Computed values

Q: What does HSE06 ΔSCF on r2SCAN+rVV10 geometries give for a C atom (in C6H10; bonded to 3 H and C; one of 2 alike) of reacted 3-hexyne (inserted into a surface Si-O bond) on dried non-crystalline SiO2 with strained, surface-exposed Si and free OH at an areal density of 1.4 nm⁻² (coverage 0.69 per nm²) (remark: not checked against measurements; one small patch, and a learned potential made the glass; the surface is metastable, as it has a lower form; other products may be lower)?
A: The core-level C 1s binding-energy shift (relative to C bonded to 3 H and C in gaseous hexyne) is -0.15 eV.